DFT results

Cr<sub>5</sub>Te<sub>4</sub>Se<sub>4</sub> (space group C2/m) / mBEEF / density of electronic states g(E) within roughly 0.4 eV on either side of the Fermi level 0.291 states/eV per atom / spin polarization near E<sub>F</sub> 59.84 % / highest spin magnetic moment among all atomic sites 3.198 Bohr magnetons